Computed values

Within HSE, the (11$\bar{2}$0) facet of Ca1 Ge1 O6 Se1 (P312, #149) (7.3 Å thick layer) is found to have a theoretical bandgap energy of 4.10 eV.